Computed values

r2SCAN+rVV10 predicts that a vacuum-separated HfO2 (111) slab containing 5 cation planes and constructed from the non-centrosymmetric orthorhombic structure (space group Pca2_1) (polarization along c, 2 OH⁻ adsorbed on the positive surface and 2 H⁺ on the negative surface per 45 Å² cell) (remark: not checked against measurements; includes the effect of the field from its faces' net charge) has a surface excess energy per unit area relative to the parent crystal and gaseous H2O at 0 K, averaged over both sides of 0.997 J m⁻², a relative energy ΔE taking the bulk m-phase (P21/c) and isolated H2O at 0 K as zero of 324.4 meV per cation and an adsorption energy ΔE_ads of H2O on the bare slab, normalized per pair of surface charges added (negative if stabilizing) of -2.147 eV.

PBEsol on r2SCAN+rVV10 geometries gives an unsupported (100) nanosheet comprising 8 cationic layers of t-Hf0.5Zr0.5O2 (P42/nmc) (indices based on a 3.6 × 3.6 × 5.2 Å unit cell, alternating Hf/Zr layers, 1 NH substituted for O per 37 Å² on each side) (remark: not checked against measurements; the film left that phase as it relaxed, and what it became depends on the search) an excess energy normalised to surface area, averaged over both sides, taking the crystal and free NH3 and H2O at 0 K as zero of 1.689 J m⁻² and a relative energy (references: monoclinic P21/c bulk, free NH3 and free H2O, 0 K) of 595.6 meV per cation.

r2SCAN+rVV10 predicts that a free-standing (001) film of 8 cation layers cut from polar orthorhombic (Pca21) ZrO2 (polar axis c, with 2 H2O taken up on each face per 27 Å² cell, faces named by its polarization as cut) (remark: not checked against measurements; the film left that phase as it relaxed, and what it became depends on the search) has a surface excess energy per unit area relative to the parent crystal and gaseous H2O at 0 K, averaged over both sides of -0.074 J m⁻² and a relative energy ΔE taking the bulk m-phase (P21/c) and isolated H2O at 0 K as zero of 19.2 meV per cation.